Computed values

HSE run on MgZnO2 [#156], Cu_Zn, 1 in every 9 substituted (remark: doubtful) finished: computed width of the largest electronic gap close to E_F = 2.772 eV; vs experiment: Mg0.5Zn0.5O (alloy): band gap = 4.5 eV (film)
DFT-LDA run on InGaAlP3 (11-20) [#156], film 7.9 angstroms in thickness finished: computed minimum vertical band gap = 1.506 eV
GGA-PBE run on PbSnTe2 [R-3m] finished: volume = 34.7 Å³/atom
PBE+D3(BJ) run on AgSO3F [#12], freestanding sheet, 1L finished: electron affinity (EA) = 4.46 eV
MS2 run on MoS2, freestanding sheet finished: IP = 6.09 eV
WC run on GeZrO4 (010) [#11], film 7.4 angstroms in thickness (remark: doubtful: it includes the strain energy of another functional's geometry) finished: surface energy per unit area = 0.78 J/m^2
HSE run on NaTiWO4 [#156], freestanding sheet, 2 monolayers (remark: doubtful: this k-mesh is coarse for a metal) finished: work function Φ = 7.01 eV
GGA-PBE run on Y4BiSb3 [#221] finished: bulk modulus B_0 = 59 GPa
PET-OMat-S (machine-learned potential) run on In2NSb [R3m], (11-20) surface, 5.8 Å film finished: surface energy per unit area = 0.29 J/m^2
revPBE run on Zn2PI [R3m], (11-20) surface, 6.0 Å film finished: computed energy band gap = 2.15 eV
PBE+D3(BJ) run on ZrPtSe2Te2 [#6], freestanding sheet, 2 monolayers (remark: doubtful) finished: work function Φ = 4.82 eV
WC run on MoMn (010) [#65], film 12.7 angstroms in thickness (remark: doubtful) finished: magnetic moment per atom = 0.71 Bohr magnetons per atom
HSEsol run on InGaSe2 [P63mc], sheet, 2 layers (remark: doubtful) finished: electron affinity (EA) = 4.16 eV
PBE+D3(BJ) run on 1T-HfS2 [#164], freestanding sheet, 1L finished: electron effective mass = 0.42 m0
vdW-DF-C09 run on TiTaNi4 [#216], Ni_Ta⁰, 24 atoms per supercell, pure elements as reference (remark: doubtful: it includes the strain energy of another functional's geometry) finished: ΔE_f = 0.06 eV
revPBE+D3(BJ) run on cubic diamond (C), (110) facet, 15.1 Å layer with hydrogen surface passivation finished: IP = 2.89 eV
GGA-PBEsol run on wurtzite GaP [P63mc] (remark: doubtful: it includes the strain energy of another functional's geometry) finished: formation energy per atom = -0.37 eV/atom; vs experiment: GaP (zincblende, F-43m): formation enthalpy = -100.4 kJ/mol (298.15 K)
GGA-PBEsol run on BiSb3Ta4Se16, freestanding sheet finished: work function Φ = 5.42 eV
r²SCAN run on Zr3Ni3Sb4 [#220], V_Ni⁰, 40 atoms/cell finished: average nearest-neighbor outward relaxation at the defect site = -0.054 Å, maximum change in position of a host atom = 0.076 Å
DFT-LDA run on Al3BN4, freestanding sheet finished: electron affinity (EA) = 2.62 eV
r²SCAN run on SrHBr [P4/nmm], (100) surface, 12.5 Å film finished: surface energy per unit area = 0.50 J/m^2
r²SCAN+D3(BJ)-ATM run on NbMoSe4 [Cm], sheet, 2 layers finished: work function Φ = 5.68 eV
HSE run on BiSbS2I2 [Pmn21], sheet, 1 layer finished: electron affinity (EA) = 3.77 eV
r²SCAN run on Cd2HgTe3 [#6], In_Cd (site 4 of 4), 1 in every 8 substituted finished: computed width of the largest electronic gap close to E_F = 0.292 eV, computed gap between the highest occupied and lowest unoccupied levels = 0.000 eV